At the r2SCAN+U level, Tl2Cu3(SeO3)4 (P-1, No. 2) shows a magnetic moment per atom of 0.00 μB/atom.
At the r2SCAN+U+rVV10 level, Na6NiI8 (Fm-3m) shows a magnetic moment per atom of 0.00 μB/atom.
At the r2SCAN+U level, Mg30CrSnO32 (P4/mmm, No. 123) shows a magnetic moment per atom of 0.00 μB/atom.
At the r2SCAN+U level, Sr2YNi2AlO7 (Ima2) shows a magnetic moment per atom of 0.00 μB/atom.
At the r2SCAN+rVV10 level, Ta2WTe2Se4 (P3m1, No. 156) shows a magnetic moment per atom of 0.17 μB/atom.
At the r2SCAN+U level, Ag6CuF8 (C2/m, No. 12) shows a magnetic moment per atom of 0.07 μB/atom.
According to r2SCAN+U, CoPtF6 (R-3) has a magnetic moment per atom of 0.38 μB/atom.
At the DFT (r2SCAN) level, Ti2MnPd9 (P4/mmm, No. 123) shows a magnetic moment per atom of 0.37 μB/atom.
According to r2SCAN+rVV10, Y6RuCl10 (P-1) has a magnetic moment per atom of 0.00 μB/atom.
At the DFT (r2SCAN) level, Ni3Rh4Ge (I4/mmm, No. 139) shows a magnetic moment per atom of 0.68 μB/atom.
According to r2SCAN+U, SrAgPuCl6 (P-31c, No. 163) has a magnetic moment per atom of 0.56 μB/atom.
At the r2SCAN+rVV10 level, Na2NbI6 (R-3, No. 148) shows a magnetic moment per atom of 0.11 μB/atom.
At the r2SCAN+U level, BaFeO4 (Pnma, No. 62) shows a magnetic moment per atom of 0.00 μB/atom.
At the DFT (r2SCAN) level, SrPd2F11 (I4/mcm, No. 140) shows a magnetic moment per atom of 0.07 μB/atom.
According to r2SCAN+U+rVV10, CuHAsO4·H2O (P-1) has a magnetic moment per atom of 0.00 μB/atom.
According to DFT (r2SCAN), Cr5Os (P4/mmm, No. 123) has a magnetic moment per atom of 0.29 μB/atom.